DFT results

According to DFT (r2SCAN), neutral interstitial Li ($\mathrm{Li_{i}}$) in BaOsTeO$_{6}$ [P312, No. 149] (cell size N$_{atoms}$ = 27) has a largest shift of a host atom of 0.200 Å.
At the DFT (r2SCAN) level, neutral interstitial O ($\mathrm{O_{i}}$) in BaPtSnGe$_{2}$ [I4mm, No. 107] (cell size N$_{atoms}$ = 25) shows a largest shift of a host atom of 0.306 Å.